At the LAK on r²SCAN geometries level, an O atom (bonded to 2 In and 1 Ga; 2.57 Å from the defect) at interstitial H (charge -1; as H on metal; nearest metals In at 1.9 Å, In at 2.0 Å, Zn at 2.7 Å, Ga at 2.9 Å and In at 3.4 Å) in a-In–Ga–Zn–O with cation ratio In:Ga:Zn = 3:1:1 (remark: such values missed their lab check; a learned potential made the glass; usually not the lowest form at this charge; the sign means little, as η is near 1) shows a ¹⁷O quadrupolar coupling constant C_Q of -4.97 MHz.
At the LAK on r²SCAN geometries level, an O atom (bonded to 3 In and 1 Zn; 3.06 Å from the defect) at interstitial H (charge -1; as H on metal; nearest metals Zn at 1.6 Å, In at 1.9 Å, Zn at 2.2 Å, In at 3.2 Å and In at 3.2 Å) in amorphous In-Zn oxide (In:Zn = 1:1) (remark: such values missed their lab check; a learned potential made the glass; usually not the lowest form at this charge) shows a ¹⁷O quadrupolar coupling constant C_Q of -1.80 MHz.
At the LAK on r²SCAN geometries level, an O atom (bonded to 3 Ga; 2.09 Å from the defect) at an O vacancy holding one H (charge -1; as H on metal; the missing O was bonded to 3 Ga; nearest metals Ga at 1.4 Å, Ga at 1.7 Å, Ga at 2.1 Å, Ga at 3.1 Å and Ga at 3.5 Å) in Ga2O3 in the amorphous phase (remark: such values missed their lab check; a learned potential made the glass; metals trap two of the electrons) shows a ¹⁷O quadrupolar coupling constant C_Q of 4.23 MHz.
According to r²SCAN, an O atom (bonded to 3 In and 1 Zn at 2.03 to 2.39 Å) in a-In–Ga–Zn–O with cation ratio In:Ga:Zn = 1:1:2 (defect-free, quenched sample 8) (remark: such values missed their lab check; a learned potential made the glass) has a ¹⁷O quadrupolar coupling constant C_Q of 1.98 MHz and a ηQ of 0.75.
According to HSE06 on r²SCAN geometries, an O atom (bonded to 3 In and 1 Ga at 1.90 to 2.41 Å) in amorphous In-Ga-Zn oxide (In:Ga:Zn = 10:1:1) (defect-free, quenched sample 6) (remark: such values missed their lab check; a learned potential made the glass; the sign means little, as η is near 1) has a ¹⁷O quadrupolar coupling constant C_Q of 2.43 MHz.
At the HSE06 on r²SCAN geometries level, an O atom (bonded to 1 Ga and 2 Zn at 1.77 to 1.96 Å) in amorphous gallium-zinc oxide (1:2 Ga:Zn) (defect-free, quenched sample 5) (remark: such values missed their lab check; a learned potential made the glass; the sign means little, as η is near 1) shows a ¹⁷O quadrupolar coupling constant C_Q of -5.03 MHz.
According to LAK on r²SCAN geometries, an O atom (bonded to 2 In and 1 Ga; 2.49 Å from the defect) at interstitial H (charge -1; as H on metal; nearest metals In at 1.8 Å, In at 2.0 Å, In at 2.1 Å, Ga at 3.2 Å and In at 3.5 Å) in amorphous indium-gallium oxide (2:1 In:Ga) (remark: such values missed their lab check; a learned potential made the glass; usually not the lowest form at this charge) has a ¹⁷O quadrupolar coupling constant C_Q of 3.76 MHz.
At the LAK on r²SCAN geometries level, an O atom (bonded to 1 Ga and 2 Zn; 3.62 Å from the defect) at interstitial H (charge -1; as a hydroxyl; nearest metals Zn at 2.3 Å, Zn at 2.4 Å, Zn at 2.6 Å, Ga at 2.6 Å and Zn at 2.6 Å) in amorphous gallium-zinc oxide (1:5 Ga:Zn) (remark: such values missed their lab check; a learned potential made the glass; metals trap two of the electrons, and in HSE06 such forms are almost never as stable as charge +1; includes a lasting rearrangement of the glass; the sign means little, as η is near 1) shows a ¹⁷O quadrupolar coupling constant C_Q of -4.43 MHz.
According to HSE06 on r²SCAN geometries, an O atom (bonded to 3 Zn; 3.12 Å from the defect) at interstitial H (charge -1; as H on metal; nearest metals Zn at 1.6 Å, Zn at 1.7 Å, Zn at 3.2 Å, Zn at 3.2 Å and Zn at 3.2 Å) in amorphous indium-zinc oxide (1:2 In:Zn) (remark: such values missed their lab check; a learned potential made the glass; usually not the lowest form at this charge) has a ¹⁷O quadrupolar coupling constant C_Q of 2.91 MHz.
At the r²SCAN level, an O atom (bonded to 2 In and 1 Ga at 1.82 to 2.13 Å) in amorphous In-Ga oxide (In:Ga = 3:1) (defect-free, quenched sample 7) (remark: such values missed their lab check; a learned potential made the glass) shows a ¹⁷O quadrupolar coupling constant C_Q of 5.39 MHz and a ηQ of 0.36.
According to HSE06 on r²SCAN geometries, an O atom (bonded to 4 In at 2.13 to 2.23 Å) in amorphous In-Zn oxide (In:Zn = 5:1) (defect-free, quenched sample 5) (remark: such values missed their lab check; a learned potential made the glass) has a ¹⁷O quadrupolar coupling constant C_Q of 2.24 MHz.
At the r²SCAN level, an O atom (bonded to 2 In and 2 Ga; 2.55 Å from the defect) at an O vacancy (charge +2; the missing O was bonded to 1 In and 2 Ga; nearest metals Ga at 2.1 Å, Ga at 2.4 Å, Ga at 2.8 Å, In at 3.2 Å and Ga at 3.4 Å) in amorphous indium-gallium oxide (1:2 In:Ga) (remark: such values missed their lab check; a learned potential made the glass; includes a lasting rearrangement of the glass) shows a ¹⁷O quadrupolar coupling constant C_Q of -3.59 MHz and a ηQ of 0.30.
According to r²SCAN, an O atom (bonded to 1 Ga and 3 Zn; 3.60 Å from the defect) at an O vacancy with one H 2.8 Å away (charge -1; as H on metal; the missing O was bonded to 2 In, 1 Ga and 1 Zn; the metals nearest to the vacant site are In at 1.5 Å, In at 2.1 Å, Zn at 2.2 Å, Ga at 2.2 Å and Ga at 3.4 Å) in a-In–Ga–Zn–O with cation ratio In:Ga:Zn = 3:1:2 (remark: such values missed their lab check; a learned potential made the glass; metals trap two of the electrons, and in HSE06 such forms are almost never as stable as charge +1) has a ¹⁷O quadrupolar coupling constant C_Q of -3.06 MHz and a ηQ of 0.44.
At the LAK on r²SCAN geometries level, an O atom (bonded to 1 In and 2 Ga; 3.70 Å from the defect) at interstitial H (charge -1; as H on metal; nearest metals In at 1.8 Å, Ga at 2.9 Å, Ga at 3.0 Å, Ga at 3.2 Å and Ga at 3.3 Å) in amorphous In-Ga oxide (In:Ga = 1:1) (remark: such values missed their lab check; a learned potential made the glass; usually not the lowest form at this charge) shows a ¹⁷O quadrupolar coupling constant C_Q of 3.65 MHz.
At the LAK on r²SCAN geometries level, an O atom (bonded to 1 In and 2 Ga; 3.36 Å from the defect) at an O vacancy (charge +2; the missing O was bonded to 1 In and 2 Ga; nearest metals In at 2.3 Å, Ga at 2.3 Å, Ga at 2.4 Å, In at 2.9 Å and In at 3.4 Å) in amorphous In-Ga-Zn oxide (In:Ga:Zn = 3:2:1) (remark: such values missed their lab check; a learned potential made the glass; includes a lasting rearrangement of the glass) shows a ¹⁷O quadrupolar coupling constant C_Q of 5.18 MHz.
At the HSE06 on r²SCAN geometries level, an O atom (bonded to 1 In and 2 Zn; 2.74 Å from the defect) at an O vacancy holding one H (charge -1; as H on metal; the missing O was bonded to 4 In; nearest metals In at 1.5 Å, In at 2.1 Å, In at 2.2 Å, In at 2.5 Å and Zn at 3.7 Å) in a-In–Ga–Zn–O with cation ratio In:Ga:Zn = 5:1:6 (remark: such values missed their lab check; a learned potential made the glass; it may ionize in a larger cell; metals trap two of the electrons, and in HSE06 such forms are almost never as stable as charge +1) shows a ¹⁷O quadrupolar coupling constant C_Q of -6.42 MHz.
According to r²SCAN, an O atom (bonded to 4 Zn; 3.88 Å from the defect) at interstitial H (charge +1; as a hydroxyl; nearest metals Zn at 2.3 Å, Zn at 2.3 Å, Zn at 2.6 Å, Zn at 2.6 Å and Zn at 2.7 Å) in amorphous In-Zn oxide (In:Zn = 1:5) (remark: such values missed their lab check; a learned potential made the glass) has a ¹⁷O quadrupolar coupling constant C_Q of -2.14 MHz and a ηQ of 0.86.
According to HSE06 on r²SCAN geometries, an O atom (bonded to 1 In, 1 Ga and 1 Zn at 1.81 to 2.01 Å) in a-In–Ga–Zn–O with cation ratio In:Ga:Zn = 1:4:1 (defect-free, quenched sample 3) (remark: such values missed their lab check; a learned potential made the glass) has a ¹⁷O quadrupolar coupling constant C_Q of 5.49 MHz.
According to HSE06 on r²SCAN geometries, an O atom (bonded to 4 In; 3.36 Å from the defect) at interstitial H (charge -1; as H on metal; nearest metals In at 2.0 Å, In at 2.1 Å, In at 2.4 Å, In at 2.8 Å and In at 3.3 Å) in In2O3 in the amorphous phase (remark: such values missed their lab check; a learned potential made the glass; usually not the lowest form at this charge; the sign means little, as η is near 1) has a ¹⁷O quadrupolar coupling constant C_Q of 1.38 MHz.
According to LAK on r²SCAN geometries, an O atom (bonded to 1 In and 2 Ga; 3.22 Å from the defect) at an O vacancy (charge +2; the missing O was bonded to 3 Ga; nearest metals Ga at 1.8 Å, Ga at 2.3 Å, Ga at 2.4 Å, Ga at 2.5 Å and In at 3.5 Å) in amorphous indium-gallium oxide (1:5 In:Ga) (remark: such values missed their lab check; a learned potential made the glass) has a ¹⁷O quadrupolar coupling constant C_Q of 5.45 MHz.
According to r²SCAN, an O atom (bonded to 1 In and 2 Ga at 1.83 to 2.00 Å) in amorphous In-Ga-Zn oxide (In:Ga:Zn = 2:3:1) (defect-free, quenched sample 4) (remark: such values missed their lab check; a learned potential made the glass) has a ¹⁷O quadrupolar coupling constant C_Q of 6.08 MHz and a ηQ of 0.27.
At the HSE06 on r²SCAN geometries level, an O atom (bonded to 1 In and 2 Ga; 2.89 Å from the defect) at an O vacancy holding one H (charge -1; as H on metal; the missing O was bonded to 2 In and 1 Ga; nearest metals Zn at 1.6 Å, Ga at 1.7 Å, In at 2.3 Å, In at 2.5 Å and In at 3.7 Å) in a-In–Ga–Zn–O with cation ratio In:Ga:Zn = 1:2:1 (remark: such values missed their lab check; a learned potential made the glass; metals trap two of the electrons, and in HSE06 such forms are almost never as stable as charge +1) shows a ¹⁷O quadrupolar coupling constant C_Q of 6.06 MHz.
At the r²SCAN level, an O atom (bonded to 3 In and 1 Zn at 2.10 to 2.28 Å) in amorphous indium-zinc oxide (2:1 In:Zn) (defect-free, quenched sample 5) (remark: such values missed their lab check; a learned potential made the glass; the sign means little, as η is near 1) shows a ¹⁷O quadrupolar coupling constant C_Q of 2.03 MHz and a ηQ of 0.99.
According to HSE06 on r²SCAN geometries, an O atom (bonded to 1 Ga and 2 Zn; 2.87 Å from the defect) at interstitial H (charge -1; as H on metal; nearest metals Zn at 1.6 Å, Zn at 2.2 Å, Zn at 2.4 Å, Zn at 2.8 Å and Ga at 2.8 Å) in amorphous Ga-Zn oxide (Ga:Zn = 1:1) (remark: such values missed their lab check; a learned potential made the glass; usually not the lowest form at this charge; includes a lasting rearrangement of the glass) has a ¹⁷O quadrupolar coupling constant C_Q of -4.60 MHz.